Computed values

DFT-PBEsol predicts that the Al adatom on Al-terminated I4/mmm Al4Ca(101) (ideal cut, lowest-energy termination) (remark: the same calculation in r2SCAN missed its lab check on pure metals' adatoms; this ideal face wouldn't be stable in equilibrium) has an energy barrier to migration parallel to [010] of 0.41 eV, a diffusion barrier along [010] measured from the lowest-energy metastable state on the pathway of 0.41 eV and a migration barrier perpendicular to [010] of 0.88 eV.

DFT-PBEsol predicts that Sn migration by the vacancy mechanism in MgO in Fm-3m (path: the lowest for long-range travel, on Mg's site, paired with a vacancy of Mg, charge 0) (remark: not checked against measurements) has a migration energy of 2.86 eV, a migration volume (positive if pressure raises the barrier) of 2.0 Å^3, a rate of change of the diffusion barrier with equibiaxial tensile strain in the (001) plane, lowest value over orientations of -141 meV/%, a strain derivative of the migration barrier for biaxial strain in the (001) plane (tensile positive), maximum over orientations of 30 meV/%, a lowest (signed) strain coefficient of the migration energy among orientations, under uniaxial tension along [110] of -179 meV/% and a (∂Em/∂ε)_max over orientations, uniaxial stress along [110], tension positive of 46 meV/%.

optB86b-vdW on r²SCAN geometries predicts that ruthenium diffusing interstitially in CoSi2 in Fm-3m, no. 225 (remark: not checked against measurements) has an activation energy for migration in three dimensions of 2.56 eV and a transition-state solution energy of Ru, highest saddle, vs. elemental bulk Ru of 2.24 eV.

RPBE gives the Sc adatom on Al-terminated L12 Al3Sc(210) (unreconstructed surface, lowest-energy termination) (remark: the same calculation in r2SCAN missed its lab check on pure metals' adatoms; uses lower magnetic states in which it wasn't relaxed; this ideal face wouldn't be stable in equilibrium) an energy barrier to migration parallel to [001] of 0.76 eV.

DFT-HSE06 predicts that Li migration by the interstitial mechanism in alpha-Al2O3 in R-3c (path: the lowest for long-range travel within one plane, charge +1) (remark: not checked against measurements) has a migration energy of 2.53 eV.

DFT-r2SCAN gives an adsorbed Nb atom on the mixed Nb–Si termination of C40-type NbSi2(11-20) (unreconstructed surface, lowest-energy termination) (remark: this method missed its lab check on pure metals' adatoms; a lower path may exist; uses lower magnetic states in which it wasn't relaxed; this ideal face wouldn't be stable in equilibrium) a migration barrier perpendicular to [001] of 2.50 eV, a diffusion activation energy Q = E_f + Em across [001], stoichiometric crystal at 300 °C of 3.74 eV and a ΔE_mig (⊥ [001], relative to lowest metastable state on path) of 1.68 eV.

DFT-r2SCAN gives the Pd vacancy on Pd/Si-terminated Fe2P-type Pd2Si(10-10) (ideal cut, lowest-energy termination) (remark: this method missed its lab check on pure metals' adatoms; a lower path may exist; the crystal distorts easily, so it may depend on the cell) a migration barrier perpendicular to [001] of 1.46 eV and a diffusion activation energy Q = E_f + Em across [001], stoichiometric crystal at 300 °C of 1.76 eV.

DFT-r2SCAN gives ruthenium-vacancy-assisted migration of ruthenium-site manganese in hcp Ru in P6_3/mmc, no. 194 (path: the lowest for long-range travel) a migration energy of 2.21 eV.

DFT-HSE06 predicts that potassium diffusing interstitially in HfZrO4 in Pc, no. 7 (an ordered alloy, path: the lowest for long-range travel along one line, charge +1) (remark: not checked against measurements) has a migration energy of 1.67 eV.

HSE06 on r²SCAN geometries predicts that Cu migration by the interstitial mechanism in NbC in Fm-3m (remark: not checked against measurements; a hybrid on so coarse a k-mesh is unreliable in a metal) has an activation energy for migration in three dimensions of 2.34 eV.

RPBE gives a nickel vacancy in NiSi2 in Fm-3m, no. 225 (remark: the same calculation in r2SCAN missed its lab check on diffusion in compounds) a migration energy of 1.87 eV.

DFT-r2SCAN gives migration of the aluminum vacancy in Ti2AlN in P6_3/mmc, no. 194 (diffusion of the material's own atoms) (remark: not checked against measurements; activation energies built on it missed their lab check) an in-plane migration barrier, (001) plane of 0.77 eV.

DFT-PBEsol gives the Mo vacancy on Al-terminated A15 Mo3Al(111) (unreconstructed surface, lowest-energy termination) (remark: the same calculation in r2SCAN missed its lab check on pure metals' adatoms; its lowest form is Al vacancy plus 2 × Al on Mo's site plus Mo on Al's site; a lower path may exist; this ideal face wouldn't be stable in equilibrium) a migration energy of 3.02 eV and a migration barrier counted from the lowest metastable state on its path of 2.18 eV.

DFT-HSE06 predicts that O migration by the interstitial mechanism in diamond cubic Si in Fd-3m (path: the lowest for long-range travel, charge 0) has a migration energy of 2.67 eV.

DFT-r2SCAN gives paired Ru and Al vacancies in Ru2Al3 in I4/mmm, no. 139 (remark: this method missed its lab check on diffusion in compounds; a lower path may exist; uses lower magnetic states in which it wasn't relaxed) an Em along c of 2.40 eV and an activation energy for diffusion along c (formation + migration), stoichiometric crystal at 300 °C of 6.03 eV.

RPBE predicts that diffusion of the Si vacancy along the coincidence interface of tetragonal MoSi2(110) with TiN(001) (6:12 heterointerface supercell, azimuthal angle 1.7°, misfit strain of 2.7% and -3.8% accommodated in TiN) (remark: the same calculation in r2SCAN missed its lab check; an idealized interface) has a [-111] migration barrier of 0.64 eV, a migration barrier in the plane, perpendicular to [-111] of 0.64 eV, a minimum migration barrier over directions, relative to the bulk value of 0.11 eV and a migration barrier in the easiest direction minus the bulk's, plus the segregation energy of -1.62 eV.